{"formula": "LiSm2OsO6", "sg": "P21/c", "xc": "r2SCAN meta-GGA", "elastic stiffness C46 [GPa]": 5.7}